DFT results

crystal, functional, remark, "log10(k_max / s⁻¹) at 300 °C in 100 Pa N2, with k_max an upper bound on the rate constant"
the gas-phase reaction TiF4 → TiF3 + F, a collision-limit estimate on r2SCAN-D4//PBE0-D3(BJ) with Lindemann falloff, not checked against measurements, -35.9
gas-phase reaction Ta(CH3O)5 → TaO(CH3O)4 + CH3, a collision-limit estimate on CCSD(T)//PBE0-D3(BJ) with Lindemann falloff, not checked against measurements, -14.8
the gas-phase reaction SiCl3OC(CH3)(CHC(CH3)(O)) → SiCl3OC(CH3)(CHC(CH2)(O)) + H, a collision-limit estimate on ωB97M-V//PBE0-D3(BJ) with Lindemann falloff, not checked against measurements, -18.6
gas-phase reaction Ni(EtCp)2 → Ni(EtCp) + EtCp, a collision-limit estimate on PBE0-D3(BJ) with Lindemann falloff, not checked against measurements, -10.6